Calculated properties

[HISS + transition-state theory with a kT/h prefactor] a regular Si-O bond near the interface of HfSiO4 on Si(001), 0.1 Å into the Si from interface 1, the upper (001) face of Si against HfSiO4, total charge 0, reaction: among the atoms of Si-O + H2O, a step that breaks O-H and forms Si-O and O-H (remark: one path at one site in one model; a more direct path may be much lower; not checked against measurements): log10(kf/s⁻¹) with zero-point energy correction at 125 °C = -7.6, log10(kf/s⁻¹) with zero-point energy correction at 400 °C = 1.0, zero-point-corrected log10 of the reverse reaction rate in s⁻¹ at 125 °C = 8.3, zero-point-corrected log10 of the reverse reaction rate in s⁻¹ at 400 °C = 10.4
[PBEsol on HSE06 geometries] ordered Hf0.5Zr0.5O2 in Pc, no. 7, complex of C substituting for O and Y substituting for Zr, polar orthorhombic phase, Hf and Zr in alternate (001) planes, charge +2, spin 1/2, on the O site with 2 Hf and 2 Zr at a mean 2.19 Å, about C1 symmetry, nucleus: Hf with 7 O at 2.03 to 2.27 Å, 3.23 Å from the atom with the most spin: net spin within the atom's Voronoi cell = 0.014 electrons
[HSE06] w-aluminum nitride, complex of C substituting for N and Ca substituting for Al, charge +1, spin 1/2, about Cs symmetry, nucleus: C with 3 Al at 1.97 to 1.98 Å and 1 Ca at 2.31 Å, part of the defect, 3.75 Å from the atom with the most spin (remark: this charge is never the stable one): ¹³C Fermi contact term a = -1.42 MHz, axial component b of the carbon-13 hyperfine tensor (A∥ = a + 2b) = -31.6 MHz, net spin within the atom's Voronoi cell = -0.006 electrons, site-projected net spin of p character (PAW sphere) = -0.002 electrons
[HSE06] ordered GeSe0.25S0.75 in P-1, no. 2, Gd substituting for Ge, ordered alloy, Wyckoff site 2i with 3 S neighbors at an average distance of 2.44 Å, chemical potentials of the pure elements (remark: the guest's 4f shell is frozen; not checked against measurements): E_form (EF at midgap) = -3.94 eV, stable charge state q at midgap EF = 1 e, defect formation energy ΔHD,q (q = +1, EF = EV) = -4.75 eV
[r²SCAN] In-Ga-Zn oxide (amorphous, 4:1:1 metal atomic ratio), O atom (bonded to 2 In and 2 Zn; 2.87 Å from the defect) at an O vacancy with one H 2.6 Å away (charge -1; as H on metal; the missing O was bonded to 3 In and 1 Zn; the metals nearest to the vacant site are Ga at 1.7 Å, In at 1.7 Å, In at 2.5 Å, In at 2.9 Å and Zn at 3.2 Å) (remark: not checked against measurements; a learned potential made the glass; metals trap two of the electrons, and in HSE06 such forms are almost never as stable as charge +1; without the cell's charged background, about 0.2 eV higher per unit of positive charge; with the core hole its sign may differ): O 1s BE shift (initial state only) vs. mean O BE of the defect-free film = -0.36 eV, initial-state contribution to the O 1s binding energy shift, referenced to the same atom with no defect present = 0.09 eV
[PBEsol on rescaled r2SCAN geometries] Al in Fm-3m, He trapped at a vacancy, He next to 12 Al (remark: not checked against measurements): interstitial He–vacancy binding energy without zero-point correction (positive = attractive) = 2.40 eV, trapping energy of interstitial helium at the vacancy (positive if trapping is favourable, including r2SCAN zero-point energy) = 2.41 eV
[r²SCAN] manganese diffusing through bulk rhodium (remark: this method missed its lab check): E(substitutional Mn) − E(most stable Mn state there) = 0.00 eV, energy of substitutional Mn paired with an Rh-site vacancy, relative to the lowest-energy Mn state there = 1.77 eV
[r2SCAN+rVV10] clean NiAl(110) surface, etch step CHF3(g) → CHF (on 1 Ni) + 2 F (each on 1 Al) (CHF3 breaking its C-F bond), in-plane supercell area: 0.92 nm2 (remark: not checked against measurements; its electronic state is in doubt): E(TS) − E(adsorbed state) = 1.03 eV, ETS − E_separated reactants = 0.84 eV, reverse barrier = 2.30 eV, highest overall barrier between any state and a later state on the energy profile = 1.03 eV